* trigonal Ni2Al3 in P-3m1, No. 164, bound N–vacancy pair, with the vacancy on the Al site,, Al vacancy plus N, lowest of the inequivalent sites, 4 Al in the first shell, one Ni atom hopped from its own site onto an Al site, vacancy formation energy included, N reference NH3 minus released H2, removed Al relative to pure Al: r2SCAN (remark: not checked against measurements) solution energy (without zero-point energy) 3.97 eV, solution energy (with zero-point energy) 3.55 eV
* cubic OsAl in Pm-3m, No. 221, Cu incorporated on the Os sublattice: optB86b-vdW on r²SCAN geometries (remark: not checked against measurements) solution energy (against bulk Cu and bulk Os) 0.10 eV
* interstitial Ni in amorphous ZrSiO4, net charge 0, mean of per-cell minimum-energy sites: r²SCAN+rVV10 on r²SCAN geometries (remark: not checked against measurements; a learned potential made the glass) solution energy (against bulk Ni) 1.57 eV, solution energy (against a free Ni atom) -3.28 eV
* cubic tungsten mononitride (WN) in Pm-3m, No. 221, bound O–vacancy pair, with the vacancy on the W site,, O-W coordination number 3, off-lattice host N, incl. vacancy formation, μ_O from H2O with H2 as product, μ_W from the pure element: r2SCAN (remark: not checked against measurements) solution energy (without zero-point energy) 2.06 eV, solution energy (with zero-point energy) 1.85 eV